Compound  Case  Functional  Remark  Result
splitting of Ta(HN(CH3)2)(NH) into Ta(NH) and HN(CH3)2 (all species adsorbed) on nitrogen-terminated epsilon-TaN(10-11)  -  harmonic transition-state theory on rev-vdW-DF2  this method missed its lab check on barriers  log10 of the forward rate constant in s⁻¹ at 200 °C 5.0; log10 of the forward rate constant in s⁻¹ at 300 °C 6.4; log10 of the forward rate constant in s⁻¹ at 400 °C 7.4; lg(k_rev/s⁻¹) at 300 °C, site-normalised, unit coverages 4.6
reaction Zr(CH3)CpCl2* + H* → ZrCpCl2* + CH4* on Al-terminated D023-ZrAl3(110)  -  harmonic transition-state theory on optB88-vdW//rev-vdW-DF2  the same calculation in rev-vdW-DF2 missed its lab check on barriers  200 °C forward rate constant per site at unit coverages, log10(k/s⁻¹) 3.8; 300 °C forward rate constant per site at unit coverages, log10(k/s⁻¹) 5.4; 400 °C forward rate constant per site at unit coverages, log10(k/s⁻¹) 6.5; lg(k_rev/s⁻¹) at 300 °C, site-normalised, unit coverages -2.2
Mo(CH2CHCH2)4* dissociation into Mo(CH2CHCH2)3* and CH2CHCH2* on O-precovered Mo(110) (11.4 O/nm²)  simulation cell of 1.75 nm² in the surface plane  harmonic transition-state theory on optB88-vdW//rev-vdW-DF2  the same calculation in rev-vdW-DF2 missed its lab check on clean surfaces' barriers; the layer has a lower arrangement that the search missed; may be too fast, as any rise to the separated fragments isn't counted  log10 of the forward rate constant in s⁻¹ at 200 °C -5.5; log10 of the forward rate constant in s⁻¹ at 300 °C -2.4; log10 of the forward rate constant in s⁻¹ at 400 °C -0.2; log10 γ (reaction probability per gas-phase collision with the surface, no blocking by the layer, 300 °C) -9.3
surface reaction CC(O)CHC(O)O_ads → OC(O)CHCO_ads + C_ads over Pt(111)  -  harmonic transition-state theory on rev-vdW-DF2  this method missed its lab check on barriers  log10 of the forward rate constant in s⁻¹ at 200 °C 6.9; log10 of the forward rate constant in s⁻¹ at 300 °C 8.0; log10 of the forward rate constant in s⁻¹ at 400 °C 8.8; lg(k_rev/s⁻¹) at 300 °C, site-normalised, unit coverages 3.5
decomposition of surface-bound PH2 to surface-bound PH and hydrogen adatom on Rh(100)  -  harmonic transition-state theory on optB88-vdW//rev-vdW-DF2  the same calculation in rev-vdW-DF2 missed its lab check on barriers; the saddle is mainly another motion than the bond's breaking  log10 of the forward rate constant in s⁻¹ at 200 °C 12.0; log10 of the forward rate constant in s⁻¹ at 300 °C 12.1; log10 of the forward rate constant in s⁻¹ at 400 °C 12.1; lg(k_rev/s⁻¹) at 300 °C, site-normalised, unit coverages 0.2
reaction SiH3CH3* → SiH2CH3* + H* on Ni-terminated δ-Ni2Si(100) (axes b < a < c) precovered with 5.7 Cl per nm²  simulation cell of 1.05 nm² in the surface plane  harmonic transition-state theory on r²SCAN+rVV10//rev-vdW-DF2  the same calculation in rev-vdW-DF2 missed its lab check on clean surfaces' barriers; the saddle is mainly another motion than the bond's breaking  log10 of the forward rate constant in s⁻¹ at 200 °C 10.0; log10 of the forward rate constant in s⁻¹ at 300 °C 10.6; log10 of the forward rate constant in s⁻¹ at 400 °C 11.0; log10 γ (reaction probability per gas-phase collision with the surface, no blocking by the layer, 300 °C) 0.0
loss of one H atom from adsorbed NH3 to the Ru(0001) surface, leaving NH2* and H*, at a CH3 precoverage of 6.9 per nm²  simulation cell of 1.02 nm² in the surface plane  harmonic transition-state theory on optB88-vdW//rev-vdW-DF2  the same calculation in rev-vdW-DF2 missed its lab check on clean surfaces' barriers  log10 of the forward rate constant in s⁻¹ at 200 °C 2.9; log10 of the forward rate constant in s⁻¹ at 300 °C 4.7; log10 of the forward rate constant in s⁻¹ at 400 °C 6.1; lg(k_rev/s⁻¹) at 300 °C, site-normalised, unit coverages 6.6; log10 γ (reaction probability per gas-phase collision with the surface, no blocking by the layer, 300 °C) -4.4
the reaction cyclo[C(CH2CH3)(SiCl)CHCHCHCH]* → cyclo[C(CH2CH3)(Si)CHCHCHCH]* + Cl* on Co/Si-terminated CoSi2(110)  -  harmonic transition-state theory on RPBE//rev-vdW-DF2  -  log10 of the forward rate constant in s⁻¹ at 200 °C 9.1; log10 of the forward rate constant in s⁻¹ at 300 °C 9.9; log10 of the forward rate constant in s⁻¹ at 400 °C 10.4; lg(k_rev/s⁻¹) at 300 °C, site-normalised, unit coverages 7.2
F atom transfer from adsorbed Al(CH3)F2 to the Al-terminated NiAl(100) surface, leaving Al(CH3)F*  -  harmonic transition-state theory on optB88-vdW//rev-vdW-DF2  the same calculation in rev-vdW-DF2 missed its lab check on barriers  log10 of the forward rate constant in s⁻¹ at 200 °C 8.9; log10 of the forward rate constant in s⁻¹ at 300 °C 9.7; log10 of the forward rate constant in s⁻¹ at 400 °C 10.2; lg(k_rev/s⁻¹) at 300 °C, site-normalised, unit coverages 9.8; log10 of the reactive sticking probability at 300 °C 0.0
cleavage of AlH(CH3)2I* into AlH(CH3)2* and I* on the Al/Cu-terminated (101) surface of θ-phase CuAl2  -  harmonic transition-state theory on rev-vdW-DF2  this method missed its lab check on barriers; a bond is so stretched that an adsorbate may be little more than its pieces; the barrier may be far too high, as the path may not begin at the reactant's lowest pose  log10 of the forward rate constant in s⁻¹ at 200 °C 8.8; log10 of the forward rate constant in s⁻¹ at 300 °C 9.5; log10 of the forward rate constant in s⁻¹ at 400 °C 10.0
Al(C2H5)3I* → Al(C2H5)2I* + C2H5* on the Al/Cu-terminated η2-CuAl(001) surface, indexed with b < c < a  -  harmonic transition-state theory on rev-vdW-DF2  this method missed its lab check on barriers  log10 of the forward rate constant in s⁻¹ at 200 °C 9.5; log10 of the forward rate constant in s⁻¹ at 300 °C 10.2; log10 of the forward rate constant in s⁻¹ at 400 °C 10.7; lg(k_rev/s⁻¹) at 300 °C, site-normalised, unit coverages 3.0
reaction Ir(C2H4)2(Cp)* → Ir(C2H4)2* + (Cp)* on Ir(111) precovered with 3.7 NH per nm²  simulation cell of 1.61 nm² in the surface plane  harmonic transition-state theory on r²SCAN+rVV10//rev-vdW-DF2  the same calculation in rev-vdW-DF2 missed its lab check on clean surfaces' barriers; the layer has a lower arrangement that the search missed; the search may have missed a lower arrangement of the layer; a lower path, on which other bonds change too, may exist; the saddle is mainly another motion than the bond's breaking; may be too fast, as any rise to the separated fragments isn't counted  log10 of the forward rate constant in s⁻¹ at 200 °C -3.9; log10 of the forward rate constant in s⁻¹ at 300 °C -1.0; log10 of the forward rate constant in s⁻¹ at 400 °C 1.0; log10 γ (reaction probability per gas-phase collision with the surface, no blocking by the layer, 300 °C) -9.1
AlI3* dissociation into AlI2* and I* on Al-terminated Al3Ti(110) with 10.0 preadsorbed Cl atoms per nm²  simulation cell of 1.4 nm² in the surface plane  harmonic transition-state theory on optB88-vdW//rev-vdW-DF2  the same calculation in rev-vdW-DF2 missed its lab check on clean surfaces' barriers; the surface itself rearranges; the layer has a lower arrangement that the search missed; may include a further rebuilding of the surface; may be too fast, as any rise to the separated fragments isn't counted  log10 of the forward rate constant in s⁻¹ at 200 °C -1.7; log10 of the forward rate constant in s⁻¹ at 300 °C 0.8; log10 of the forward rate constant in s⁻¹ at 400 °C 2.5
Si2H6* → 2SiH3* step on Si-terminated NbSi2(10-12) + 13.7 Si/nm²  simulation cell of 1.53 nm² in the surface plane  harmonic transition-state theory on rev-vdW-DF2  this method missed its lab check on clean surfaces' barriers; the layer has a lower arrangement that the search missed  log10 of the forward rate constant in s⁻¹ at 200 °C 1.8; log10 of the forward rate constant in s⁻¹ at 300 °C 3.6; log10 of the forward rate constant in s⁻¹ at 400 °C 4.8; lg(k_rev/s⁻¹) at 300 °C, site-normalised, unit coverages -4.9; log10 of the reactive sticking probability at 300 °C -7.8
decomposition of the NO adsorbate to N and O adatoms on mixed Al/Ru-terminated RuAl(110)  -  harmonic transition-state theory on r²SCAN+rVV10//rev-vdW-DF2  the same calculation in rev-vdW-DF2 missed its lab check on barriers; the slab's lower magnetic state isn't used  log10 of the forward rate constant in s⁻¹ at 200 °C 10.9; log10 of the forward rate constant in s⁻¹ at 300 °C 11.1; log10 of the forward rate constant in s⁻¹ at 400 °C 11.2; lg(k_rev/s⁻¹) at 300 °C, site-normalised, unit coverages -10.1
the reaction SiCH3* → CH3* + Si* on Si-terminated Mo5Si3(110)  -  harmonic transition-state theory on RPBE//rev-vdW-DF2  a much lower path may exist  log10 of the forward rate constant in s⁻¹ at 200 °C -4.5; log10 of the forward rate constant in s⁻¹ at 300 °C -1.6; log10 of the forward rate constant in s⁻¹ at 400 °C 0.5; lg(k_rev/s⁻¹) at 300 °C, site-normalised, unit coverages 5.2
reaction Rh(CH2CHCH2)(CO)2* → Rh(CH2CHCH2)(CO)* + CO* on Si-terminated MnP-type RhSi(011) (axes b < a < c) precovered with 3.8 CH2CHCH2 per nm²  simulation cell of 1.58 nm² in the surface plane  harmonic transition-state theory on RPBE//rev-vdW-DF2  the layer has a lower arrangement that the search missed; the layer rearranges into a higher form than its reference, and a lower one may exist; may be too fast, as any rise to the separated fragments isn't counted; the reactant is unbound in this method, so this means little  log10 of the forward rate constant in s⁻¹ at 200 °C 11.8; log10 of the forward rate constant in s⁻¹ at 300 °C 12.2; log10 of the forward rate constant in s⁻¹ at 400 °C 12.5
SiBr3N(CH3)2* → SiBr2N(CH3)2* + Br* step on ZrSi2(021) with Si termination and axes c < a < b  -  harmonic transition-state theory on RPBE//rev-vdW-DF2  the reactant is unbound in this method, so this means little  log10 of the forward rate constant in s⁻¹ at 200 °C 6.7; log10 of the forward rate constant in s⁻¹ at 300 °C 7.7; log10 of the forward rate constant in s⁻¹ at 400 °C 8.4
dissociation of adsorbed NiI into adsorbed Ni and I on Al-terminated Ni2Al3(10-11)  -  harmonic transition-state theory on r²SCAN+rVV10//rev-vdW-DF2  the same calculation in rev-vdW-DF2 missed its lab check on barriers  log10 of the forward rate constant in s⁻¹ at 200 °C 6.4; log10 of the forward rate constant in s⁻¹ at 300 °C 7.4; log10 of the forward rate constant in s⁻¹ at 400 °C 8.2; lg(k_rev/s⁻¹) at 300 °C, site-normalised, unit coverages 10.9
the reaction SiHCl3* → SiCl3* + H* on Ni/Si-terminated NiSi(111) precovered with 7.8 Ni per nm²  1.16 nm² cell  harmonic transition-state theory on r²SCAN+rVV10//rev-vdW-DF2  the same calculation in rev-vdW-DF2 missed its lab check on clean surfaces' barriers; an adsorbed state may be short-lived; it may split as it lands; no saddle, as the path falls straight to the products; may be too fast, as any rise to the separated fragments isn't counted  log10 of the forward rate constant in s⁻¹ at 200 °C 11.5; log10 of the forward rate constant in s⁻¹ at 300 °C 11.7; log10 of the forward rate constant in s⁻¹ at 400 °C 11.8
decomposition of surface-bound PF2O to surface-bound PFO and fluorine adatom on Co(0001)  -  harmonic transition-state theory on rev-vdW-DF2  this method missed its lab check on barriers  log10 of the forward rate constant in s⁻¹ at 200 °C 3.2; log10 of the forward rate constant in s⁻¹ at 300 °C 5.0; log10 of the forward rate constant in s⁻¹ at 400 °C 6.3; lg(k_rev/s⁻¹) at 300 °C, site-normalised, unit coverages 7.2
reaction Si2Cl6* → SiCl2SiCl3* + Cl* on Si-terminated IrSi(011) (axes b < a < c) precovered with 3.8 PF3 per nm²  simulation cell of 1.57 nm² in the surface plane  harmonic transition-state theory on rev-vdW-DF2  this method missed its lab check on clean surfaces' barriers; the saddle has no imaginary mode on a rigid slab; the saddle is mainly another motion than the bond's breaking; may be too fast, as any rise to the separated fragments isn't counted  log10 of the forward rate constant in s⁻¹ at 200 °C -2.4; log10 of the forward rate constant in s⁻¹ at 300 °C 0.2; log10 of the forward rate constant in s⁻¹ at 400 °C 2.0; log10 γ (reaction probability per gas-phase collision with the surface, no blocking by the layer, 300 °C) -12.8
the reaction SiH3CH3* → SiH2CH3* + H* on Si-terminated Mo3Si(110) precovered with 17.7 Si per nm²  1.35 nm² cell  harmonic transition-state theory on rev-vdW-DF2  this method missed its lab check on clean surfaces' barriers; the search may have missed a lower arrangement of the layer  log10 of the forward rate constant in s⁻¹ at 200 °C 4.2; log10 of the forward rate constant in s⁻¹ at 300 °C 5.5; log10 of the forward rate constant in s⁻¹ at 400 °C 6.3; log10 of the reactive sticking probability at 300 °C -5.9
AlCl3(ad) → AlCl2(ad) + Cl(ad) on Al/Sc-terminated Al3Sc(111) precovered with 16.4 × 10¹⁴ Al atoms/cm²  simulation cell of 1.16 nm² in the surface plane  harmonic transition-state theory on r²SCAN+rVV10//rev-vdW-DF2  the same calculation in rev-vdW-DF2 missed its lab check on clean surfaces' barriers; the surface itself rearranges; an adsorbed state may be short-lived; may be too fast, as any rise to the separated fragments isn't counted; further bonds break past the saddle  log10 of the forward rate constant in s⁻¹ at 200 °C 8.4; log10 of the forward rate constant in s⁻¹ at 300 °C 9.2; log10 of the forward rate constant in s⁻¹ at 400 °C 9.8